Crystal  System  Functional  Remark  Result
adsorbed BH3 on bare Ru(0001)  molecular adsorbate, areal density 0.99 nm⁻²  rev-vdW-DF2  the same calculation in r2SCAN+rVV10 missed its lab check; counts from the monomer, though the vapour can be largely dimers  ΔE_ads (negative means binding) -3.00 eV
TaCl5 bound to hydroxylated monoclinic ZrO2(-111), areal density of bridging OH 4.5/nm²  molecular adsorbate, areal density 0.75 nm⁻²  r2SCAN+rVV10  not checked against measurements; a bond of the surface opens  ΔE_ads (negative means binding) -2.95 eV
HfCl4 adsorbed on hydroxylated monoclinic HfO2(-111), with 2.3 terminal OH, 2.3 bridging OH and 2.3 H2O per nm²  coverage 0.76 per nm², intact  HSE06-D3//r2SCAN+rVV10  not checked against measurements; a bond of the surface opens  ΔE_ads (negative means binding) -3.01 eV
H2S adsorbed on hydroxylated β-Ga2O3(010), with 5.8 terminal OH and 5.8 bridging OH per nm²  coverage 0.73 per nm², intact  RPA+rSE@PBEsol//r2SCAN+rVV10  not checked against measurements  ΔE_ads (negative means binding) -0.56 eV
2,2,6,6-tetramethyl-3,5-heptanedione (enol) adsorbed on β-Si3N4(0001) with 6.0 NH2 and 6.0 NH per nm²  molecular adsorbate, areal density 0.67 nm⁻²  rev-vdW-DF2//r2SCAN+rVV10  not checked against measurements  ΔE_ads (negative means binding) -0.64 eV
Hf(OEt)4 adsorbed on α-cristobalite SiO2(101) with 4.9 single silanols per nm²  molecular adsorbate, areal density 0.61 nm⁻²  r2SCAN+rVV10  this method missed its lab check; counts from the monomer, though the vapour can be largely dimers; at best metastable, as a reacted form is lower in r2SCAN+rVV10  ΔE_ads (negative means binding) -1.55 eV
Ga2Cl6 on hydroxylated α-Al2O3(0001) with 15.3 bridging OH per nm²  molecular adsorbate, areal density 0.73 nm⁻²  RPBE-D3//r2SCAN+rVV10  not checked against measurements; partly dissociated, with a bond stretched by over 18%; at best metastable, as a reacted form is lower in r2SCAN+rVV10  ΔE_ads (negative means binding) -2.26 eV
TiCl4 adsorbed on Si0.5Ge0.5(100)-(2×1), with one H on each dimer atom  coverage 0.82 per nm², intact  RPA+rSE@PBEsol//r2SCAN+rVV10  not checked against measurements; one random arrangement of the alloy  ΔE_ads (negative means binding) -0.54 eV
CO adsorbed on fluorinated rutile TiO2(110), with 5.2 terminal F and 5.2 bridging F per nm²  coverage 0.87 per nm², intact  ωB97M-V//r2SCAN+rVV10  not checked against measurements; depends on the slab's thickness; the surface is metastable, as it has a lower form  ΔE_ads (negative means binding) -0.15 eV
ZnMe2 adsorbed on hydroxylated bixbyite In2O3(111), with 3.4 bridging OH per nm²  molecular adsorbate, areal density 0.56 nm⁻²  RPBE-D3//r2SCAN+rVV10  not checked against measurements; at best metastable, as a reacted form is lower in r2SCAN+rVV10  ΔE_ads (negative means binding) -0.73 eV
Al(C2H5)2Cl adsorbed on Al-terminated RuAl(100)  -  optB88-vdW//rev-vdW-DF2  the same calculation in rev-vdW-DF2 missed its lab check  binding energy to the surface (negative if bound) -1.99 eV; formation energy ΔEf with respect to solid aluminum and gaseous CH4, HCl and H2 -0.49 eV
MoOCl4 adsorbed on Mo(110) precovered with 5.3 H per nm²  1.12 nm² cell  rev-vdW-DF2  this method missed its lab check on clean surfaces; an adsorbed state may be short-lived; it may split as it lands  binding energy to the surface (negative if bound) -5.84 eV; change in adsorption energy relative to the clean surface (positive = weaker binding) 0.24 eV
aniline adsorbed on Si(110), with one H on each top Si atom  molecular adsorbate, areal density 0.80 nm⁻²  rev-vdW-DF2//r2SCAN+rVV10  not checked against measurements  ΔE_ads (negative means binding) -0.47 eV
adsorbed MoO2Cl2 on bare Al(111)  molecular adsorbate, areal density 0.91 nm⁻²  vdW-DF2  the same calculation in r2SCAN+rVV10 missed its lab check; the slab relaxes otherwise than in r2SCAN+rVV10; partly dissociated, with a bond stretched by over 18%; at best metastable, as a reacted form is lower in r2SCAN+rVV10  ΔE_ads (negative means binding) -2.96 eV
trifluoroacetylacetone (enol) adsorbed on bare Rh(111)  molecular adsorbate, areal density 1.01 nm⁻²  rev-vdW-DF2  the same calculation in r2SCAN+rVV10 missed its lab check  ΔE_ads (negative means binding) -1.75 eV
CH3CH2I adsorbed on the Ni(111) surface  -  r2SCAN+rVV10//rev-vdW-DF2  the same calculation in rev-vdW-DF2 missed its lab check  binding energy to the surface (negative if bound) -1.18 eV; formation energy referenced to gas-phase CH4, HI and H2 0.20 eV
acetic acid adsorbed on Ge(100)-(2×1), with one Cl on each dimer atom  molecular adsorbate, areal density 0.78 nm⁻²  HSE06-D3//r2SCAN+rVV10  not checked against measurements  ΔE_ads (negative means binding) -0.45 eV
SiH2(NMe2)2 adsorbed on bare cubic TaN(100), distorted  molecular adsorbate, areal density 0.65 nm⁻²  rev-vdW-DF2  the same calculation in r2SCAN+rVV10 missed its lab check; the thin slab distorts; the surface is metastable, as it has a lower form  ΔE_ads (negative means binding) -2.66 eV
cyclo[CH2CH2CH2CHCH] adsorbed on Si-terminated tetragonal MoSi2(112)  -  RPBE//rev-vdW-DF2  the same calculation in rev-vdW-DF2 missed its lab check  binding energy to the surface (negative if bound) -0.41 eV; formation energy w.r.t. CH4(g) + H2(g) 4.96 eV
W(NtBu)2(NMe2)2 adsorbed on a free monolayer of h-BN  molecular adsorbate, areal density 0.74 nm⁻²  r2SCAN+rVV10  not checked against measurements  ΔE_ads (negative means binding) -0.78 eV
iPr-dad adsorbed on Al/Ni-terminated NiAl(110)  iPr-dad: 1,4-diisopropyl-1,4-diazabutadiene  optB88-vdW//rev-vdW-DF2  the same calculation in rev-vdW-DF2 missed its lab check  binding energy to the surface (negative if bound) -2.25 eV; formation energy referenced to gas-phase CH4, NH3 and H2 5.94 eV
AlH2(dmap) adsorbed on Cu(111)  dmap: 1-dimethylamino-2-propoxide  rev-vdW-DF2  this method missed its lab check; some starts fell apart, so it may be short-lived  binding energy to the surface (negative if bound) -1.64 eV; formation energy with Al(s), CH4(g), H2O(g), NH3(g) and H2(g) as reference species 2.09 eV
Si2H6 adspecies on the Si termination of NiSi2(111)  -  optB88-vdW//rev-vdW-DF2  the same calculation in rev-vdW-DF2 missed its lab check  binding energy to the surface (negative if bound) -0.44 eV; formation energy w.r.t. SiH4(g) + H2(g) -0.31 eV
SiCl2 on the bare (010) surface of orthorhombic NiSi (Pnma, b the shortest lattice parameter)  molecular adsorbate, areal density 0.89 nm⁻²  r2SCAN+rVV10  not checked against measurements; the thin slab distorts; the surface is metastable, as it has a lower form; at best metastable, as a reacted form is lower in r2SCAN+rVV10  ΔE_ads (negative means binding) -3.25 eV
CH3N(CH3)CH2CH2NCH2 adspecies on the Si termination of CoSi2(111)  -  rev-vdW-DF2  this method missed its lab check  binding energy to the surface (negative if bound) -2.06 eV; formation energy referenced to gas-phase CH4, NH3 and H2 4.13 eV
SiH3F adsorbed on Si-terminated PtSi(011) (axes b < a < c)  -  RPBE//rev-vdW-DF2  the same calculation in rev-vdW-DF2 missed its lab check  binding energy to the surface (negative if bound) 0.13 eV; formation energy referenced to gas-phase HF, SiH4 and H2 -0.84 eV
SiHCl3 adsorbed on the Ir(111) surface  -  optB88-vdW//rev-vdW-DF2  the same calculation in rev-vdW-DF2 missed its lab check; some starts fell apart, so it may be short-lived  binding energy to the surface (negative if bound) -0.57 eV; formation energy referenced to gas-phase HCl, SiH4 and H2 -3.07 eV
SiCl2 adspecies on the Si termination of Mo3Si(110)  -  optB88-vdW//rev-vdW-DF2  the same calculation in rev-vdW-DF2 missed its lab check  binding energy to the surface (negative if bound) -2.33 eV; formation energy referenced to gas-phase HCl, SiH4 and H2 -2.58 eV
aniline adsorbed on fluorinated wurtzite ZnO(10-10), with 11.9 F per nm²  coverage 0.75 per nm², intact  r2SCAN+rVV10  not checked against measurements; the surface is metastable, as it has a lower form; a bond of the surface opens  ΔE_ads (negative means binding) -1.33 eV
HfCl4 on 1 ML H-capped 4H-SiC(0001) (one H atop each top Si)  molecular adsorbate, areal density 1.02 nm⁻²  CCSD(T)-corrected RPA+rSE//r2SCAN+rVV10  not checked against measurements; the cluster correction is less sure than usual  ΔE_ads (negative means binding) -0.30 eV
atomic F adsorbed on a free monolayer of WS2  surface coverage 0.72 /nm²  HSE06-D3//r2SCAN+rVV10  not checked against measurements  ΔE_ads (negative means binding) -1.05 eV; Ead referenced to 0.5 F2 -0.28 eV
SiF2I2 adsorbed on Si-terminated TiSi2(111) (Strukturbericht C54)  -  RPBE//rev-vdW-DF2  the same calculation in rev-vdW-DF2 missed its lab check  binding energy to the surface (negative if bound) 0.23 eV; formation energy referenced to gas-phase HF, SiH4, HI and H2 -3.14 eV